First-principles data

Calculations on the reaction O-H* + TaCl5 → O-TaCl4* + HCl at a full inhibitor layer of (dimethylamino)trimethylsilane (bound by SiMe3(NMe2) + H* → SiC3H9* + C2H7N; 2.8 per nm²) on amorphous SiO<sub>2</sub> surface with an OH density of 4.1 nm⁻² (slab cell with a surface area of 1.45 nm²) with ωB97M-V//r²SCAN+rVV10 (remark: not checked against measurements; one patch of a glass that a learned potential made; the slab has a lower form) yield a transition-state energy (relative to the separated reactants) of 1.31 eV, an activation barrier (from the adsorbed state) of 1.94 eV, a shift of the transition-state energy by the inhibitor (inhibited less uninhibited surface, each at its best site) of 1.81 eV, a reaction energy (from the separated reactants to the adsorbed products) of 0.02 eV and a reaction energy (from the separated reactants to the separated products) of 0.23 eV.